First-principles data

## gas-phase dissociative electron attachment e⁻ + GaF3(NHMe2) → GaF3⁻ + HNMe2
CCSD(T)//ωB97X-D3(BJ) results
remark: not checked against measurements
Eth (thermochemical, 0 K): 0.12 eV

## gas-phase dissociative ionization e⁻ + MoCl5(OSiMe3) → MoCl5⁺ + OSiMe3 + 2 e⁻
ωB97M-V//ωB97X-D3(BJ) results
remark: not checked against measurements
Eth (thermochemical, 0 K): 11.77 eV